Computed values

## K2BrI [P4/mmm]
DFT-LDA results
remark: without LO-TO splitting
highest-frequency Γ mode without LO–TO splitting: 152 cm^-1